With PBEsol, we obtain for FeNi<sub>3</sub>Si<sub>2</sub> (iron nickel silicide) (Amm2) a mean interatomic distance between nickel and its 14 nearest neighbouring atoms of 2.569 angstrom. With r2SCAN, we obtain for Ru2NiPt3Al6 (Cm) a mean interatomic distance between nickel and its 14 nearest neighbouring atoms of 2.759 angstrom and a mean interatomic distance between platinum and its 14 nearest neighbouring atoms of 2.779 angstrom.